[r2SCAN meta-GGA] MgFeRh4Al2 [P4/mmm], neutral iron-site vacancy, 32-atom supercell, referenced to the pure elements: E_f = 2.42 eV
[HSE12s] W2MoS4Te2 [Cm]: calculated band-gap energy = 1.21 eV
[EAM (force field)] TaWMo4Al2 [R-3m]: bulk modulus K = 177 GPa
[SCAN] hexagonal Ga2S3 [P61], Au substituting for Ga (site 1 of 2), 1 in 12 (remark: doubtful: it includes the strain energy of another functional's geometry): substitutional energy = 3.16 eV
[HSE12s] Pd4Au3Sn [I4/mmm], (100) surface, 8.4 Å film: workfunction = 4.95 eV
[DFT (PBEsol)] Li4CuNCl2 [Immm]: transverse wave speed cT in a polycrystalline solid = 3.095 km/s, Debye temperature from elastic wave velocities = 412.6 K
[PET-OMat-S (machine-learned potential)] Zr5TaSb2 [C2/c], arsenic-for-antimony substitution, 1/8 substitution: substitutional energy = -0.43 eV
[r2SCAN+SOC] V2W3CN4 [P3m1], neutral nitrogen-site vacancy (site 4 of 4), 40-atom supercell, referenced to the pure elements (remark: doubtful: it includes the strain energy of another functional's geometry): E_f = 1.77 eV
[vdW-DF2] wurtzite ZnS [P63mc], calcium-for-zinc substitution, 1/18 substitution: substitutional energy = -2.07 eV
[rev-vdW-DF2] Sr2Cu6As5 (101) [I4/mmm], 4.1 Å slab: density of states within about 0.2 eV of the Fermi energy = 0.257 states/eV per atom
[DFT (PBEsol)] YScGe2 [Pmc21]: cell volume per atom = 20.4 Å³ per atom
[PBEsol+U] CsNiC3N3S3 [P21/c], neutral carbon-site vacancy (site 3 of 3), supercell size: 44 atoms: calculated largest eigenvalue gap in the neighborhood of the Fermi level = 0.510 eV, calculated E_gap (HOMO-LUMO) = 0.510 eV
[HSE06 hybrid DFT] InGa2AlP4 [I-4], neutral gallium on the indium site, 40-atom supercell, referenced to the pure elements (remark: doubtful: it includes the strain energy of another functional's geometry): E_f = -0.36 eV
[r2SCAN+SOC] TiWN2 [P3m1]: density of states within about 0.4 eV of the Fermi energy = 0.565 states/eV per atom
[BEEF-vdW] Pd3Au3Ga2 (10-10) [P-62m], 18.3 Å slab: density of states within about 0.2 eV of the Fermi energy = 0.402 states/eV per atom
[DFT (PBEsol)] RhPd5 (101) [P4/mmm], 8.0 Å slab: calculated band-gap energy = 0.00 eV